Simulation summary

Crystal, Symmetry, Case, Theory, Remark, Result
spinel Ni2GeO4, -, -3% uniaxial strain along [110], PBEsol+U, -, total magnetic moment per atom 0.57 μ_B/atom
Ta-Mo-Co-Al compound TaMoCo4Al2, "P4/mmm, #123", -, LDA, -, total magnetic moment per atom 0.44 μ_B/atom
Pd-Cu-In compound Pd4CuIn, "C2/m, #12", -, PET-OMAD-S (machine-learned potential), -, volume per atom 14.8 Å³/atom
Ag2CdGeO3Se, "Cm, #8", -, r²SCAN, -, volume per atom 16.9 Å³/atom
Cs6TeSO8F2, "F-43m, #216", -, HSE, doubtful, directionally averaged hole effective mass (harmonic mean) 4.253 m₀
Ba3As2S8, "P-3m1, #164", +0.75% biaxial strain in the (0001) plane, DD-r2SCANH, -, lowest photon energy hν with α ≥ 10 μm⁻¹ 4.352 eV; reflectivity at 589 nm 14.98 %; RI at 589 nm 2.263; absorption index k at 589 nm 0.000; RI at 193 nm 2.914; absorption index k at 193 nm 1.022
lithium silver oxide (Li5AgO4), "C2/m, #12", -, r2SCANh, -, calculated band gap 2.60 eV
CaSrPBr, "R3m, #160", -, DSH, -, calculated band gap 2.81 eV